Computed values

Rh2ZnB (space group P21/m, no. 11) / r2SCAN / lattice constant a 2.903 Å / lattice constant b 5.673 Å / lattice constant c 5.922 Å / density 9.905 g/cm³ / mean distance to the nearest neighbour 2.234 Å / mean distance from Rh to its 3 nearest neighbours 2.167 Å
tetragonal NiCuSn$_4$ (space group P4/mmm) / r2SCAN / lattice constant a 4.463 Å / lattice constant c 6.343 Å
Ti2Ag (space group I4/mmm), Pd substituting for Ag, 1 in 9 / r2SCAN / lattice constant a 2.941 Å / lattice constant c 11.76 Å / mean distance from the doped site to its 12 nearest neighbours 2.893 Å / change in volume per atom -0.744 %
tetragonal SrLaSi$_4$ (space group I$\bar{4}$m2), Sr-site Ta (Ta$_{\mathrm{Sr}}$), 1/9 substitution / r2SCAN / lattice constant a 4.419 Å / lattice constant c 13.57 Å / mean distance from the doped site to its 12 nearest neighbours 3.112 Å / change in volume per atom -1.356 %
Cs2NaBiCl6 (space group Fm-3m), I substituting for Cl, 1 in 18 / HSE06 / lattice constant a 11.07 Å / mean distance from the doped site to its 2 nearest neighbours 3.063 Å / change in volume per atom 2.736 %
tetragonal Zr$_3$SiO$_8$ (space group I$\bar{4}$2m), O-site N (N$_{\mathrm{O}}$) (4-fold site), 1/32 substitution / HSE06 / lattice constant a 4.971 Å / lattice constant c 10.38 Å / mean distance from the doped site to its nearest neighbour 1.739 Å / change in volume per atom 0.349 %
tetragonal Hf$_2$MnIr (space group P4/mmm), Ir-site Ni (Ni$_{\mathrm{Ir}}$), 1/8 substitution / r2SCAN / lattice constant a 3.198 Å / lattice constant c 6.376 Å / mean distance from the doped site to its 8 nearest neighbours 2.787 Å / change in volume per atom -0.474 %
Cu2ZnGeS2Se2 (space group Pmn21), I substituting for S (site 1 of 2), 25% I / r2SCAN / lattice constant a 7.825 Å / lattice constant b 6.862 Å / lattice constant c 6.465 Å / mean distance from the doped site to its 4 nearest neighbours 2.767 Å / change in volume per atom 7.933 %